DFT results

According to r2SCAN, orthorhombic intermetallic IrPd2Zn8 (Immm, No. 71) has a V/N of 14.3 Å³ per atom.
According to r2SCAN, tetragonal intermetallic LaPd5Au2 (I4/mmm, No. 139) has an avg. Bader charge (La) of 1.48 e, an avg. Bader charge (Pd) of -0.24 e and an avg. Bader charge (Au) of -0.13 e.